DFT results

Sn$_2$Si$_4$C$_5$Ge [Cm, #8] | LAK (remark: doubtful: it includes the strain energy of another functional's geometry) | enthalpy of formation: 0.4 eV atom⁻¹
TaNiAl$_2$ [I$\bar{4}$m2, #119] | LDA | enthalpy of formation: -0.2 eV atom⁻¹
MnNi$_2$Pd$_3$Ge$_3$ [Amm2, #38] | GGA-PBEsol | enthalpy of formation: -0.3 eV atom⁻¹
Ga3Al3N2P4 [Cm] | LAK (remark: doubtful: it includes the strain energy of another functional's geometry) | enthalpy of formation: -0.5 eV atom⁻¹